Simulation summary

r²SCAN+rVV10 predicts that a single W adatom at a triangular-microfacet step edge (B step) on the (111) face of Pt (remark: this method missed its lab check on metal adatoms; the adatom is metastable, as it's lower once it enters or rearranges the surface; the slab's magnetism may be an artefact) has an E_ads(step foot) relative to the gas-phase atom (negative = exothermic) of -7.536 eV.